Calculated properties

According to r2SCAN meta-GGA, Ni₇ZnP₂ (space group I4/mmm, no. 139) has a mass per unit volume of 7.85 g cm⁻³, a formation energy with respect to competing phases of 21 meV atom⁻¹, an atomization energy per atom of 4.47 eV/atom and a DOS at EF of 0.50 per eV per atom.